{"compound": "CsCdClI2", "space_group": "#47", "system": "(010) biaxial strain, ε = +0.5%", "method": "DFT-PBE", "volume [Å³ per atom]": 39}
{"compound": "InS", "system": "freestanding sheet, -0.75% in-plane uniaxial strain perpendicular to the shortest lattice vector", "method": "DFT-PBEsol", "ionization energy [eV]": 6.4}
{"compound": "InSbNP", "space_group": "#156", "system": "+2% biaxial strain in (0001), no Poisson relaxation", "method": "PBE+D4", "remark": "doubtful: the gap is so narrow that the bands may be crossed or inverted", "theoretical smallest direct gap [eV]": 0.422}
{"compound": "Hf6AlSiC4", "space_group": "#187", "method": "PET-OMat-S (machine-learned potential)", "volume [Å³ per atom]": 15}
{"compound": "Ag2SnCSiO7", "space_group": "#11", "method": "DFT-PBEsol", "electron effective mass [electron masses]": 0.44}
{"compound": "L11 CuPt", "space_group": "R-3m", "method": "DFT-PBE", "remark": "doubtful", "density of states within about 0.2 eV of the Fermi level [states/eV per atom]": 0.414}
{"compound": "Ti3NbAl2C2", "space_group": "#164", "system": "P-3m1 atomic arrangement with 0% mixed pairs", "method": "DFT (LDA)", "formation energy [eV per atom]": -0.7}
{"compound": "Sr2HfTiO6", "space_group": "#38", "method": "SevenNet-0 (machine-learned potential)", "lowest optical phonon at the zone centre (negative if imaginary) [cm⁻¹]": 69.03}
{"compound": "Ca2TiRuO6", "space_group": "#225", "method": "DFT-PBE", "magnetic moment [μB per atom]": 0.2}
{"compound": "TlCaCl3", "space_group": "#221", "method": "MACE-MPA-0 (machine-learned potential)", "bulk modulus [GPa]": 24}
{"compound": "Sb2AsPSe8", "system": "freestanding sheet", "method": "DFT-PBEsol", "remark": "doubtful: the gap is so narrow that the bands may be inverted", "hole mass (harmonic mean over directions) [m_e]": 0.461}
{"compound": "tetragonal BaTiO3", "space_group": "#99", "system": "(100) biaxial strain, ε = +3%", "method": "DFT-PBEsol", "remark": "doubtful", "hole mass (harmonic mean over directions) [m_e]": 1.229}